Simulation summary

Formula, System, Functional, Remark, "log10 of the first-order rate constant for reaction of the adsorbed species, in s⁻¹, at 250 °C"
amorphous SiO₂ with 4.1 OH/nm², "reaction O-[C4H12NSi]* + Hf(OiPr)4 → O-Hf(OiPr)3* + [C4H12NSi]OiPr (Hf(OiPr)4 = tetraisopropoxohafnium) at a full inhibitor layer of bis(dimethylamino)dimethylsilane (bound by SiMe2(NMe2)2 + H* → SiC4H12N* + C2H7N; 2.1 per nm²), less one molecule per cell,, 1.45 nm² slab cell, gas phase at 10 Pa", transition-state theory on ωB97M-V//r²SCAN+rVV10, not checked against measurements; an unconfirmed saddle; crowded by its periodic images; one patch of a glass that a learned potential made; the reference layer relaxed to a lower form; the slab has a lower form; with estimated vibrations, -2.4